First-principles data

Calculations on B on In's site next to interstitial H in zinc-blende InP in F-43m (charge -1, atom: P with 3 In at 2.52 Å, 2.3 Å from the defect) with PBEsol ΔSCF on r2SCAN geometries (remark: such values missed their lab check, which had only other elements; one k-point can split like atoms by about 0.3 eV) yield a core-level P 2p binding-energy shift (relative to the perfect crystal) of -0.76 eV.